- Sn₅SiN₈ (space group R-3m): DFT (LDA) (remark: doubtful: it includes the strain energy of another functional's geometry) energy of mixing from Si3N4 and Sn3N4 in the Fd-3m structure 73.53 meV/atom